First-principles data

formula	symmetry	method	formation enthalpy [eV per atom]
Al2AsSb	I-42d	GAM	0.29